{"formula": "H2SO4-assisted hydrolysis of the Si–N bond in the silicon nitride cluster model Si(NH2)3-NHSiH3 in aqueous solution", "case": "associative reaction path, 1 M etchant as a preformed complex, 3 added explicit waters", "xc": "ωB97M-V/C-PCM//B3LYP-D4", "remark": "this method missed its lab check; the vibrations don't confirm a saddle", "Gibbs energy of the sixth transition state relative to the separated reactants (H transfer, 25 °C) [kJ/mol]": -92.3}
{"formula": "H2SO4-assisted hydrolysis of the Si–N bond in the silicon nitride cluster model SiF3-NHSiH3 in aqueous solution", "case": "associative reaction path, 1 M etchant as a preformed complex, 3 added explicit waters", "xc": "ωB97M-V/SMD//B3LYP-D4", "remark": "this method missed its lab check; no saddle was found, so a constrained structure stands in for it", "G(TS6, Si-N breaking) − G(separated reactants) at 25 °C [kJ/mol]": 16.4}